DFT results

MgGaAlSe3Te in P1, triclinic was studied in PET-OMat-S (machine-learned potential), where its ΔEf equals -0.8 eV per atom.